* NiCrBaAs$_{2}$ (No. 119), +1.2% biaxial strain in the (100) plane: PET-OMat-S (machine-learned potential) (remark: without LO-TO splitting) top optical phonon 274 cm-1